Simulation summary

Within DFT (r2SCAN), rhombohedral Ca₂N (calcium subnitride) (R-3m, no. 166) is found to have a density of 2.17 g/cm3, a decomposition energy (negative if stable) of -80 meV per atom, an atomization energy per atom of 3.88 eV/atom and a density of states at the Fermi level of 0.26 per eV per atom. monoclinic AgCd₅ (Cm, no. 8) was studied in DFT (r2SCAN), where its electrical resistivity of a square nanowire 8 nm wide at room temperature (r2SCAN) equals 19.9 μΩ·cm. Within DFT (r2SCAN), Zr2CuGe4 (Cmcm) is found to have a minimum over directions of the r2SCAN phonon-limited resistivity ρ at room temperature of 20.43 μΩ·cm. RuNbO4 (I41md) was studied in DFT (r2SCAN), where its density equals 6.39 g/cm3, its decomposition energy (negative if stable) equals 18 meV per atom, its atomization energy per atom equals 6.13 eV/atom and its density of states at the Fermi level equals 0.11 per eV per atom. Within DFT (r2SCAN), orthorhombic Ba₂Lu₂O₅ (Ima2, no. 46) is found to have a ΔE_f of -3.4 eV/atom. Within r2SCAN+rVV10, RbBaTaS4 (Pnma) is found to have a calculated bandgap energy of 2.8 eV. Within Boltzmann equation in the hybrid HSE06, monoclinic Mg₆SeS₅ (C2/m, no. 12) is found to have a lattice thermal conductivity anisotropy ratio κ_max/κ_min at room temperature (BTE, HSE06) of 1.16, a lattice contribution to the thermal conductivity at room temperature, minimized over direction (Boltzmann equation, HSE06 hybrid functional) of 5.48 W/(m K), a mean phonon Γ/ω (HSE06, 300 K) of 2.0 % and a HSE06 lattice thermal conductivity κ_lat at room temperature, averaged over x, y and z of 5.83 W/(m K). rhombohedral MgCdO₂ (R-3m, no. 166) was studied in HSE06, on the structure from r2SCAN, of the electrons alone, at long wavelengths, where its optical birefringence from the HSE06 hybrid functional equals 0.032 and its refractive index from the HSE06 hybrid functional equals 1.995. tetragonal Cu₃AsTe₄ (I-42m, no. 121) was studied in DFT (r2SCAN), where its cutoff MFP giving half of the total lattice thermal conductivity at room temperature by the BTE with the r2SCAN meta-GGA equals 69.3 nm and its four-phonon contribution to the total scattering rate of heat-carrying phonons at room temperature (r2SCAN) equals 14.7 %. Ca4Al2Si2O11 (C2) was studied in r2SCAN+rVV10, where its ΔE_f equals -3.4 eV/atom. Within r2SCAN+rVV10, Ra4Bi2O (I4mm) is found to have a ΔE_f of -1.6 eV/atom. Within DD-r2SCANH with spin-orbit coupling, chalcopyrite cadmium tin diphosphide is found to have a DD-r2SCANH minimum direct gap minus fundamental gap of 0.00 eV. Within Boltzmann equation in r2SCAN, with Se's mass set to 195, Pt2InSe3 (P-3m1) (temperature: 300, mass of: Se, mass: 195.0) is found to have a mean relative phonon linewidth at room temperature (BTE, r2SCAN, one element's mass changed) of 1.51 %, a wave-like tunneling fraction of the lattice thermal conductivity at room temperature from the Boltzmann transport equation in r2SCAN with the mass of one element altered of 7.48 %, a r2SCAN BTE 4ph share of heat-carrying phonon scattering at room temperature with mass substitution on one element of 7.3 % and a phonon MFP at 50% κ_L accumulation at room temperature from the r2SCAN BTE with the atomic mass of one element modified of 18.1 nm. monoclinic CoP₂ (cobalt diphosphide) (P2₁/c, no. 14) was studied in DFT (r2SCAN), where its maximum directional lattice thermal conductivity at room temperature from the Boltzmann transport equation with r2SCAN equals 64.69 W/(m K). calcite lutetium orthoborate (gap: HSE06, wavelength: 470, thickness: 500) was studied in DFT (r2SCAN), where its calculated E_P at the smallest direct gap equals 0.34 eV. tetragonal NaBaNb₂O₆ (P4/mmm, no. 123) was studied in DFT (r2SCAN), where its reflectance difference between polarizations at 633 nm equals 0 points and its a* minus b* in the CIE L*a*b* colour space equals 24.3.